Calculated properties

Within N12, hexagonal FeMn (P6̄m2, No. 187) (remark: doubtful: it includes the strain energy of another functional's geometry) is found to have an enthalpy of formation of -0.04 eV per atom.
Within HSE06, tetragonal NbVO₄ (I4₁/a, No. 88) (remark: doubtful: it includes the strain energy of another functional's geometry) is found to have an enthalpy of formation of -2.69 eV per atom.
Within PBEsol, rhombohedral Ni₉Zr₂Y (R3̄m, No. 166) is found to have an enthalpy of formation of -0.44 eV per atom.
Rh2Co12NiPt (I4/mmm) was studied in PBEsol, where its enthalpy of formation equals 0.03 eV per atom.
Within r2SCAN+D4, a sheet of GaTeSiAs (P3m1) (1 layer) (remark: doubtful: it includes the strain energy of another functional's geometry) is found to have an enthalpy of formation of -0.13 eV per atom.
Within r2SCAN, an isolated sheet of monoclinic Re₂Mo₃S₁₀ (Cm, No. 8) (1-layer) (remark: doubtful: it includes the strain energy of another functional's geometry) is found to have an enthalpy of formation of -0.74 eV per atom.
Within PET-MAD-S 1.6 (machine-learned potential), monoclinic Sn₂CdMgPb₂Se₆ (C2, No. 5) is found to have an enthalpy of formation of -0.69 eV per atom.
IrCoRhAl4 (Amm2) was studied in r2SCAN, where its enthalpy of formation equals -0.78 eV per atom.
Ir3Rh5Sn4 (Pm) was studied in r2SCAN, where its enthalpy of formation equals -0.22 eV per atom.
Within r2SCAN+D3(BJ)-ATM, rhombohedral AlAu₂Ca (R3̄m, No. 166) is found to have an enthalpy of formation of -0.67 eV per atom.
Within PBEsol, tetragonal VHfGe (P4/nmm, No. 129) is found to have an enthalpy of formation of -0.68 eV per atom.
tetragonal ordered Ba₀.₅Ca₀.₅O₁₀ (I4/mmm, No. 139) was studied in SevenNet-l3i5 (machine-learned potential) (remark: doubtful: it includes the strain energy of another functional's geometry), where its enthalpy of formation equals -0.34 eV per atom.